Calculated properties

crystal & system & functional & remark & relative energy of substitutional Ni, referenced to the most stable Ni state there [eV] \\
\hline
lateral Ni diffusion within the coincidence-lattice interface of Rh(111) on Ti-terminated TiN(111) & matched at 16:13 surface cells, rotated by 13.9°, TiN strained by -0.4% and -0.4% & r²SCAN & this method missed its lab check; an idealized interface & 0.00 \\